Compound	Space group	Case	Functional	Remark	Result	expt.
Ir3Co4Ru	Cm	-	PET-OMat-S (machine-learned potential)	-	volume 12.5 Å³/atom	-
B1 CdSe	-	+3.6% shear deformation between [110] and [001]	HSE06	doubtful	calculated band gap 0.31 eV	unstrained CdSe (hexagonal, P63mc): band gap = 1.7 eV
Pt2Cu3Au3	Pm	Pm chemical order, 33% hetero-pairs	LDA	-	density of states within about 0.2 eV of the Fermi level 0.383 states/eV per atom	-
CaHfCl6	R-3	-	HSE06	-	density 3.205 g/cm³; mean distance to the nearest neighbour 2.486 Å; lattice constant a 6.571 Å; lattice constant c 17.93 Å; mean distance from the Hf site to its 6 nearest neighbours 2.446 Å	-